{"formula": "rock salt barium telluride", "sg": "Fm-3m, no. 225", "xc": "PBEsol", "directionally averaged hole effective mass (harmonic mean) [m_e]": 0.350}
{"formula": "monoclinic AlGaP2O8", "sg": "C2, no. 5", "case": "(2,2) superlattice", "xc": "PBE", "directionally averaged hole effective mass (harmonic mean) [m_e]": 2.946}
{"formula": "orthorhombic NaAgCl2", "sg": "Pmmm, no. 47", "case": "(3,3) superlattice", "xc": "PBEsol", "remark": "doubtful", "directionally averaged hole effective mass (harmonic mean) [m_e]": 1.161}
{"formula": "tetragonal cesium tetrafluoroaluminate (CsAlF4)", "sg": "I-4m2, no. 119", "xc": "r2SCAN", "directionally averaged hole effective mass (harmonic mean) [m_e]": 5.120}
{"formula": "monoclinic Zn4Se2TeS", "sg": "Pm, no. 6", "case": "(1,1) superlattice", "xc": "WC", "directionally averaged hole effective mass (harmonic mean) [m_e]": 0.259}
{"formula": "wurtzite aluminum nitride", "sg": "P63mc, no. 186", "xc": "PBEsol", "directionally averaged hole effective mass (harmonic mean) [m_e]": 0.641}
{"formula": "orthorhombic KLaTi2O6", "sg": "Pmm2, no. 25", "xc": "optB88-vdW", "remark": "doubtful", "directionally averaged hole effective mass (harmonic mean) [m_e]": 1.415}
{"formula": "rhombohedral ScInAlGaO6", "sg": "R3, no. 146", "case": "(1,1) superlattice", "xc": "PBE", "remark": "doubtful", "directionally averaged hole effective mass (harmonic mean) [m_e]": 2.563}